Within r2SCAN, monoclinic CuLiO2 (C2/m) (remark: the crystal is unstable) is found to have an energy to give off O2 of 1.18 eV per molecule.
Within r2SCAN, O'3-NaNiO2 (C2/m) (species: O2) is found to have an energy to give off O2 of 3.86 eV per molecule and a mass that the first step gives off as O2 of 5.3 %.
ilmenite-type CaO3Sn was studied in r2SCAN (remark: the crystal is unstable), where its energy to give off O2 equals 5.74 eV per molecule.
Within r2SCAN, BiZrO4 (P-1) (remark: the crystal is unstable) is found to have an energy to give off O2 of -1.57 eV per molecule.
monoclinic BiO3Sr was studied in r2SCAN, where its energy to give off O2 equals 1.57 eV per molecule and its mass that the first step gives off as O2 equals 2.3 %.
Within r2SCAN, tetragonal CaCu2O4 (I4_1/a) is found to have an energy to give off O2 of 1.76 eV per molecule and a mass that the first step gives off as O2 of 6.9 %.